Simulation summary

We ran DFT (PBEsol) on neutral Al_As (site 2 of 3) in monoclinic Ga₅AlAs₃Sb₃ (Pm) (24-atom cell, from the pure elements) (remark: doubtful) and found that its formation energy is 1.8 eV. We ran rVV10 on neutral Ta_Hf (next to 2 Se and 4 Te) in monoclinic Hf₂TaSe₃Te₃ (Cm) (27-atom cell, from the pure elements) and found that its formation energy is 1.7 eV. When neutral V_Zn (site 3 of 3) in tetragonal strontium zinc aluminum germanide (Sr₂Zn₄AlGe₃) (P4̄m2) (30-atom cell, from the pure elements) is calculated with hybrid DFT (HSE06) (remark: doubtful: it includes the strain energy of another functional's geometry), the formation energy is 0.8 eV. We ran hybrid DFT (HSE06) on neutral V_Ru (7-fold site) in triclinic La-Ru-Pt compound La₈Ru₃Pt₂ (P1̄) (26-atom cell, from the pure elements) (remark: doubtful: it includes the strain energy of another functional's geometry) and found that its formation energy is 0.8 eV. We ran DFT (PBEsol) on a neutral Au vacancy (site 5 of 7) in MnAu14Ge (Amm2) (32-atom cell, from the pure elements) and found that its formation energy is 0.5 eV. We ran OFR2 on neutral Pdᵢ in rhombohedral Pd-Au-Sn compound Pd₈AuSn₆ (R3̄) (30-atom cell, from the pure elements) (remark: doubtful: it includes the strain energy of another functional's geometry) and found that its formation energy is -0.7 eV. When neutral V_Rb (site 2 of 2) in orthorhombic Rb₂Li₄SbBi (Pmm2) (32-atom cell, from the pure elements) is calculated with DFT (PBEsol) (remark: doubtful), the formation energy is 1.7 eV. We ran DFT (r2SCAN) on neutral V_Fe (site 4 of 4) in monoclinic Fe-Co-Ni compound Fe₄Co₅Ni₇ (P2/m) (32-atom cell, from the pure elements) and found that its formation energy is 2.3 eV. We ran DFT (PBEsol) on a neutral Zn vacancy (site 2 of 4) in Mg3Zn8Sn (P3m1) (36-atom cell, from the pure elements) and found that its formation energy is 0.4 eV. We ran DFT (r2SCAN) on neutral V_Ti (site 2 of 3) in hexagonal Mg-Ti compound MgTi₅ (P6̄m2) (24-atom cell, Ti-rich) and found that its formation energy is 2.6 eV. We ran r2SCAN+SOC on neutral Al_Cu in orthorhombic Pt-Ag-Cu-Al compound PtAgCuAl₃ (Pmm2) (24-atom cell, from the pure elements) and found that its formation energy is 0.3 eV. We ran SG4 on neutral Liᵢ in monoclinic tin germanide (SnGe) (Cm) (36-atom cell, Sn-rich) (remark: doubtful: it includes the strain energy of another functional's geometry) and found that its formation energy is -0.5 eV. When a neutral O interstitial in Hf3Ta2NbC6 (P-1) (24-atom cell, from the pure elements) is calculated with MS-B86bl (remark: doubtful: it includes the strain energy of another functional's geometry), the formation energy is 2.1 eV. We ran DFT (r2SCAN) on neutral V_Cr (site 1 of 2) in tetragonal chromium manganese silicide (Cr₅MnSi₂) (P4̄m2) (32-atom cell, from the pure elements) (remark: doubtful) and found that its formation energy is 1.2 eV. We ran DFT-LDA on neutral Baᵢ in tetragonal Ba-Sr-Ca compound Ba₂SrCa (P4mm) (32-atom cell, from the pure elements) (remark: doubtful: it includes the strain energy of another functional's geometry) and found that its formation energy is 1.5 eV. When neutral K_Pb in monoclinic potassium lead hafnium selenide (K₂PbHfSe₄) (P2/m) (32-atom cell, from the pure elements) is calculated with SCAN+rVV10 (remark: doubtful: it includes the strain energy of another functional's geometry), the formation energy is -0.5 eV. When neutral V_S (site 2 of 2) in rhombohedral Pb₄S₃Se (R3̄m) (32-atom cell, from the pure elements) is calculated with hybrid DFT (HSE06) (remark: doubtful: it includes the strain energy of another functional's geometry), the formation energy is 2.3 eV. We ran DFT-LDA on a neutral Ni vacancy in ScNi2Zn (P4/mmm) (32-atom cell, from the pure elements) (remark: doubtful: it includes the strain energy of another functional's geometry) and found that its formation energy is 1.3 eV. We ran PET-OMat-S (machine-learned potential) on neutral V_Ti (next to 6 Al and 8 Ti) in rhombohedral Ti-Al compound Ti₃Al₂ (R3̄m) (35-atom cell, Ti-rich) and found that its formation energy is 1.8 eV. When neutral V_Y (site 1 of 2) in monoclinic yttrium scandium aluminum nitride (Y₃Sc₂AlN₆) (C2/m) (36-atom cell, from the pure elements) is calculated with r2SCAN+D3(BJ)-ATM, the formation energy is 8.5 eV. When neutral v_Rh in cubic vanadium rhodium antimonide (VRhSb) (F4̄3m) (24-atom cell, from the pure elements) is calculated with DFT (PBEsol), the formation energy is 1.6 eV. When a neutral Na vacancy (next to 3 S and 3 Se) in Na2Nb2Se3S (P3m1) (32-atom cell, from the pure elements) is calculated with AM05 (remark: doubtful: it includes the strain energy of another functional's geometry), the formation energy is 1.2 eV. We ran hybrid DFT (HSE06) on neutral As_Cr in cubic CrAsTe (P2₁3) (24-atom cell, from the pure elements) (remark: doubtful: it includes the strain energy of another functional's geometry) and found that its formation energy is 1.8 eV. When neutral V_In (next to 2 Hf, 4 In and 6 Ti) in orthorhombic Hf-Ti-In compound HfTi₅In₆ (Immm) (36-atom cell, from the pure elements) is calculated with hybrid DFT (HSE06) (remark: doubtful: it includes the strain energy of another functional's geometry), the formation energy is 2.6 eV. When neutral V_Au (next to 2 Ag and 10 Au) in trigonal Au-Ag compound Au₇Ag₂ (P3̄1m) (27-atom cell, Au-rich) is calculated with hybrid DFT (HSE06) (remark: doubtful: it includes the strain energy of another functional's geometry), the formation energy is 0.7 eV. When neutral V_Se (3-fold site) in orthorhombic strontium copper manganese selenide (SrCuMnSe₃) (Cmcm) (36-atom cell, from the pure elements) is calculated with DFT (PBEsol), the formation energy is 1.4 eV. When neutral Sᵢ in trigonal VSnS₃Te (P3m1) (24-atom cell, from the pure elements) is calculated with MACE-MPA-0 (machine-learned potential) (remark: doubtful: it includes the strain energy of another functional's geometry), the formation energy is 2.0 eV. When a neutral Sb vacancy (site 1 of 5) in In2Al4PSb5 (P1) (24-atom cell, from the pure elements) is calculated with vdW-DF-cx (remark: doubtful: it includes the strain energy of another functional's geometry), the formation energy is 2.8 eV. When neutral v_Pt (site 1 of 5) in tetragonal V-Mo-Pt compound VMoPt₁₄ (P4/mmm) (32-atom cell, from the pure elements) is calculated with DFT (PBEsol), the formation energy is 1.0 eV. We ran BEEF-vdW on a neutral Pt-on-Au antisite in Pt4PdAu (P4/mmm) (24-atom cell, from the pure elements) and found that its formation energy is 0.0 eV. When neutral V_Pd in monoclinic La-Pd-Au compound La₂Pd₂Au₃ (C2/m) (28-atom cell, from the pure elements) is calculated with PET-MAD-S 1.6 (machine-learned potential), the formation energy is 1.0 eV. We ran r2SCAN+SOC on a neutral Rh vacancy (next to 3 Ga and 5 Sc) in Sc2Rh3Ga (P-3m1) (36-atom cell, from the pure elements) (remark: doubtful: it includes the strain energy of another functional's geometry) and found that its formation energy is 1.9 eV.